With RPBE, we obtain for Cl diffusion along the fcc-Ir (001) Σ5 twist grain boundary (remark: the same calculation in r2SCAN missed its lab check; may depend on the cell's width) an Em of the Cl interstitial/interstitialcy along [310] of 1.96 eV and an Em of the Cl interstitial/interstitialcy along [-130] of 1.96 eV.
With RPBE on r²SCAN geometries, we obtain for Sc on Zr's site in ZrB2 (P6/mmm) (rich limits set by the pure elements or spontaneous vacancies, ignoring other compounds) (remark: not checked against measurements; may not be converged with the cell's size) a Sc impurity formation energy in the Zr-rich limit, referenced to bulk Sc of 0.15 eV and a Sc impurity formation energy in the B-rich limit, referenced to bulk Sc of -2.84 eV.
Calculations on a Ga atom (neighbours O at 1.82, 1.82, 1.84 and 1.93 Å; nearest metal Zn at 2.82 Å; 3.68 Å from the defect) at an O vacancy (charge +2; the missing O was bonded to 1 In, 1 Ga and 2 Zn; nearest metals Ga at 2.0 Å, Zn at 2.1 Å, Zn at 2.5 Å, In at 2.7 Å and Ga at 3.5 Å) in In-Ga-Zn oxide (amorphous, 1:3:2 metal atomic ratio) with r²SCAN ΔSCF (remark: not checked against measurements; a learned potential made the glass; includes a lasting rearrangement of the glass; without the cell's charged background, about 0.2 eV higher per unit of positive charge) yield a core-electron binding energy shift ΔCEBE of Ga 2p from the Ga mean in the defect-free film of 0.16 eV.
Calculations on an O atom (bonded to 2 In and 2 Zn; 3.68 Å from the defect) at interstitial H (charge +1; as a hydroxyl; nearest metals Zn at 2.5 Å, Zn at 2.5 Å, Zn at 2.7 Å, Zn at 2.7 Å and In at 2.8 Å) in a-In-Zn-O (cation ratio In:Zn = 1:2) with r2SCAN meta-GGA (remark: such values missed their lab check; a learned potential made the glass) yield a ¹⁷O quadrupolar coupling constant C_Q of 2.60 MHz and an electric field gradient asymmetry parameter of 0.51.
Calculations on a Ga atom (neighbours O at 1.87, 1.87, 1.95, 1.98 and 2.20 Å; nearest metal Ga at 2.89 Å; 2.14 Å from the defect) at an O vacancy (charge +2; the missing O was bonded to 2 In and 2 Ga; nearest metals Ga at 2.0 Å, Ga at 2.1 Å, In at 2.4 Å, In at 2.5 Å and Ga at 3.2 Å) in a-In-Ga-O (cation ratio In:Ga = 1:1) with HSE06 on r²SCAN geometries (remark: such values missed their lab check; a learned potential made the glass) yield a C_Q(⁷¹Ga) of -25.4 MHz and an electric field gradient asymmetry parameter of 0.08.
Calculations on an O atom (neighbours Ga at 1.81 Å (which has 4 O), Ga at 1.92 Å (3 O), In at 2.12 Å (5 O); 2.17 Å from the defect) at an O vacancy (charge 0; the missing O was bonded to 4 Ga; nearest metals Ga at 1.3 Å, Ga at 1.6 Å, Ga at 2.3 Å, Ga at 2.3 Å and Ga at 3.4 Å) in amorphous In-Ga oxide (In:Ga = 1:5) with LAK with a full core hole on r²SCAN geometries (remark: such values missed their lab check; a learned potential made the glass) yield a defect-induced shift of the same atom's O K-edge onset of -0.10 eV and an O K-edge XAS spectral centroid relative to that of the same atom in the absence of the defect of -0.67 eV.
With r2SCAN meta-GGA, we obtain for Fe at the Si position (Fe_Si) in beta-N4Si3 (P6_3/m) (lowest-energy structure taken separately for each charge) (remark: the supercell may bias an open shell's anisotropy; not checked against measurements) a change in formation energy per unit tensile biaxial strain in the (001) plane for charge state -2 with the Fermi level at the valence band maximum of -206 meV/%, a lowest slope of formation energy vs. tensile strain among defect orientations, uniaxial stress along [100], charge -2, Fermi level at the valence band maximum of -95 meV/% and a maximum strain derivative of the defect formation energy over orientations, uniaxial tension along [100], charge state -2, Fermi level at the VBM of -28 meV/%.
With r²SCAN ΔSCF on r²SCAN+rVV10 geometries, we obtain for a Cl atom (bonded to Al; Cl-Al 2.08 Å) of intact adsorbed Al2Cl6 on adsorbate-free Cu(111) (adsorbed at an areal density of 1.14/nm²) (remark: not checked against measurements; partly dissociated, with a bond stretched by over 18%; at best metastable, as a reacted form is lower; the hole is probably overscreened in this small cell; a charge-transfer final state, so the main line may lie higher) a Cl 2p3/2 binding energy shift relative to Cl bonded to Al in gas-phase Al2Cl6 (work function of the adsorbate-free surface added) of -1.93 eV and a Cl 2p3/2 BE shift due to final-state effects, referenced to Cl bound to Al in Al2Cl6 vapor (WF of the adsorbate-free surface added to the BE) of -1.31 eV.
With r²SCAN-D4/SMD//B3LYP-D4, we obtain for the rupture of the Zr–N bond of ZrF3-NH2 (a molecular model of the oxidised surface of zirconium nitride) by the HF2⁻ anion in water (3 extra explicit H2O, [etchant] = 1 M, incoming ligand coordinates to the metal first) (remark: this method missed its lab check; includes the metal's uptake of water; the metal may hold too few waters) a ΔG(separated reactants → product complex) at 25 °C of -211.9 kJ/mol.
With DFT (PBEsol), we obtain for In-doped wurtzite GaN with In on 8.33% of cation sites ((0001) film, 0% biaxial strain, Ga44In4N48 SQS cell, homogeneous polarization switching via the h-BN-like structure) (remark: not checked against measurements) a switching barrier Eb of 542.1 meV per formula unit, an energy of the polarization-reversed state with respect to the starting state, for a fixed dopant arrangement of 0.0 meV per formula unit and a half of the polarisation reversal 2P_s along the c-axis of 131.1 μC/cm2.
Calculations on the gas-phase ion-pair formation e⁻ + VH(vinyl)3 → V(vinyl)3⁺ (rearranged) + H⁻ + e⁻ with PBE0-D3(BJ)//ωB97X-D3(BJ) (remark: not checked against measurements) yield a thermochemical threshold at 0 K of 7.76 eV.
Calculations on the band of the bend of NH bonded to two Mo and N (the lower in wavenumber of 2 such; one mode per cell) at the reacting site after the step N2H4 → NHNH2* + H* (N2H4 dissociates at a bond to H) on Mo(110) with 0.5 ML O in threefold hollows, (2×1) (1.1 nm² surface cell) with r²SCAN+rVV10 (remark: not checked against measurements; the product may have lower forms) yield an IR intensity per cell from the dynamic dipole normal to the surface of 0.0 km/mol.